Calculations on tetragonal dichromium boride with PBEsol yield an electronic density of states near the Fermi level (within about 0.2 eV) of 0.866 states/eV per atom, a Voigt–Reuss–Hill shear modulus of 200.0 GPa, an E_Hill of 495.2 GPa, a C11 of 553.8 GPa, a C12 of 188.8 GPa and a C13 of 206.6 GPa.
Calculations on Al5RuTa2 (P4/mmm) with r2SCAN yield a theoretical density of 7.999 g/cm³, a mean nearest-neighbour distance of 2.711 angstrom, a lattice parameter a of 3.834 angstrom, a lattice parameter c of 8.443 angstrom and a mean distance d_avg of the 12 nearest atoms from the Ta site of 2.805 angstrom.
Calculations on Cu3Pt2 (P-3m1) with SevenNet-0 (machine-learned potential) yield a heat of formation of 0.09 eV atom⁻¹.
With HSE06@PBE, we obtain for AlIn2N3 (I-4m2) (uniaxially strained by +3.6% along [001]) a calculated VBM–CBM gap of 1.40 eV.